DFT results

Compound  System  Functional  Remark  Quadrupole coupling C_Q of ⁶⁷Zn [MHz]
amorphous phase of In-Ga-Zn-O with 2:1:1 cation stoichiometry  Zn atom (bonded to 5 O; 3.24 Å from the defect) at an O vacancy (charge +2; the missing O was bonded to 2 In and 2 Ga; nearest metals In at 2.2 Å, In at 2.5 Å, Ga at 2.5 Å, Ga at 2.6 Å and In at 3.0 Å)  HSE06 on r²SCAN geometries  such values missed their lab check; a learned potential made the glass; includes a lasting rearrangement of the glass  19.6